DFT results

Si₂P₆O₃F₂ [P2]
functional: r2SCAN+rVV10 with independent particles and HSE06's gap, at long wavelengths
zero-frequency birefringence at the independent-particle level: 0.775
independent-particle refractive index in the long-wavelength limit: 2.37

Ba₂HfSnO₆ [Fm-3m]
functional: r2SCAN with independent particles and HSE06's gap, at long wavelengths
zero-frequency birefringence at the independent-particle level: 0.000
independent-particle refractive index in the long-wavelength limit: 1.99

m-Ag₂Mo₂O₇
functional: r2SCAN with independent particles and HSE06's gap, at long wavelengths
zero-frequency birefringence at the independent-particle level: 0.030
independent-particle refractive index in the long-wavelength limit: 2.35

Na₃HTe [Pm-3m]
functional: r2SCAN with independent particles and r2SCAN's gap, at long wavelengths
zero-frequency birefringence at the independent-particle level: 0.000
independent-particle refractive index in the long-wavelength limit: 2.12

SbTeCl [P3m1]
functional: r2SCAN+rVV10 with independent particles and r2SCAN+rVV10's gap, at long wavelengths
zero-frequency birefringence at the independent-particle level: 0.406
independent-particle refractive index in the long-wavelength limit: 3.32

rhombohedral BaTiO₃ [R3m]
functional: r2SCAN+rVV10 with independent particles and HSE06's gap, at long wavelengths
zero-frequency birefringence at the independent-particle level: 0.060
independent-particle refractive index in the long-wavelength limit: 2.23
experimental value: BaTiO3 (perovskite, P4mm): refractive index = 2.4; BaTiO3 (tetragonal, P4mm): size of the birefringence = 0.072 (single crystal, at 546.1 nm)

fluorite CdF₂
functional: r2SCAN+rVV10 with independent particles and HSE06's gap, at long wavelengths
zero-frequency birefringence at the independent-particle level: 0.000
independent-particle refractive index in the long-wavelength limit: 1.59
experimental value: refractive index = 1.56 (C1 (fluorite), at 589 nm)

InZrCl₄F [C2/m]
functional: r2SCAN+rVV10 with independent particles and G0W0's gap, at long wavelengths
zero-frequency birefringence at the independent-particle level: 0.200
independent-particle refractive index in the long-wavelength limit: 1.89

Ag₃HS₂ [R-3m]
functional: r2SCAN with independent particles and r2SCAN's gap, at long wavelengths
zero-frequency birefringence at the independent-particle level: 0.301
independent-particle refractive index in the long-wavelength limit: 2.63

CsYCdSe₃ [Cmcm]
functional: r2SCAN with independent particles and HSE06's gap, at long wavelengths
zero-frequency birefringence at the independent-particle level: 0.126
independent-particle refractive index in the long-wavelength limit: 2.28

CdSiSe₂S [C222₁]
functional: r2SCAN with independent particles and HSE06's gap, at long wavelengths
zero-frequency birefringence at the independent-particle level: 0.041
independent-particle refractive index in the long-wavelength limit: 2.34

W₂PSe₄Cl₃ [R3]
functional: r2SCAN+rVV10 with independent particles and HSE06's gap, at long wavelengths
zero-frequency birefringence at the independent-particle level: 0.536
independent-particle refractive index in the long-wavelength limit: 2.71